Computed values

| Formula | System | Theory | Remark | Result |
|---|---|---|---|---|
| gaseous CoHCl2I | - | PW6B95-D3(BJ)//ωB97X-D3(BJ) | spin-contaminated; a species has a lower, rearranged form | energy of the quartet relative to the doublet 6.2 kJ/mol |
| clean surface of Al₂O₃ in the amorphous phase | Cl atom (bonded to B, and to Al of the surface; one of 2 alike) of intact adsorbed BCl3, coverage 0.90 per nm² | PBEsol ΔSCF on r2SCAN+rVV10 geometries | its lab check passed, but had no case like this; one small patch, and a learned potential made the glass; at best metastable, as a reacted form is lower; a bond of the surface opens | core-level Cl 2p3/2 binding energy (from the vacuum level of the adsorbate-free surface, calibrated to one measured line) 205.50 eV |
| amorphous phase of Y₂Si₂O₇ | reaction Si-O + HF → Si-F + H-O of one molecule with one Si-O bond, at one 1.57 Å bond picked for a low transition state, with the attacked Si bonded to 4 O, and the leaving O to 1 Si and 2 Y at angles of 125° and 140° to the bond | rev-vdW-DF2 on r2SCAN+rVV10 geometries | barely checked against measurements; a learned potential made the glass; other bonds change too; probably about 0.2 eV too low, to judge by coupled cluster on molecules; the search is unsure in glasses with a metal; the highest of 2 saddles; the attacked bond doesn't fully break | transition-state energy (relative to the free gas and the empty glass) 0.17 eV |
| zircon-type ZrSiO₄ | P_Si-P_Si, charge +1, spin 1/2, about Cs symmetry, nucleus: O with 1 Si at 1.61 Å and 2 Zr at 2.19 to 2.21 Å, 2.21 Å from the atom with the most spin, mean of 2 alike | PBEsol on HSE06 geometries | this charge is never the stable one | isotropic ¹⁷O hyperfine coupling a 5.18 MHz; axial ¹⁷O hyperfine coupling b (A∥ = a + 2b) -1.10 MHz; net spin on the atom (in its Voronoi cell) 0.028 electrons |
| non-crystalline In-Zn oxide of metal composition In:Zn = 1:1 | In atom (bonded to 6 O; 3.88 Å from the defect) at an O vacancy with one H 4.1 Å away (charge -1; as H on metal; the missing O was bonded to 2 In and 2 Zn; the metals nearest to the vacant site are Zn at 1.6 Å, In at 1.8 Å, In at 2.5 Å, In at 3.1 Å and Zn at 3.3 Å) | r2SCAN | such values missed their lab check, which had only other elements; a learned potential made the glass; metals trap two of the electrons, and in HSE06 such forms are almost never as stable as charge +1 | quadrupole coupling C_Q of ¹¹⁵In 158 MHz; field-gradient asymmetry η 0.45 |
| C dangling bond (backed by three C) with added H near the interface of SiO2 on diamond(111) | 0.9 Å into the diamond from interface 2 | r2SCAN | one site in one model; this method missed its lab check | C-H bond length (charge state 0) 1.085 Å; harmonic C-H stretch wavenumber (charge state 0) 3150 cm-1; anharmonic C-H stretch wavenumber (charge state 0) 3036 cm-1; harmonic C-D stretch wavenumber (charge state 0) 2313 cm-1; anharmonic C-D stretch wavenumber (charge state 0) 2251 cm-1 |
| zinc-blende InP | P_In-Si_In, charge +2, spin 1/2, about Cs symmetry, nucleus: In with 4 P at 2.54 to 2.62 Å, 2.62 Å from the atom with the most spin, mean of 2 alike | HSE06 | - | net spin on the atom (in its Voronoi cell) 0.004 electrons; net s spin on the atom (in its PAW sphere) -0.003 electrons; net p spin on the atom (in its PAW sphere) -0.001 electrons; net d spin on the atom (in its PAW sphere) 0.003 electrons |
| Mo diffusion along the fcc Ir Σ3[1-10](111) STGB | - | r2SCAN | this method missed its lab check | energy of the substitutional Mo above the most stable state of Mo there 0.00 eV; energy of the pair of substitutional Mo and a vacancy on Ir sites above the most stable state of Mo there 1.16 eV |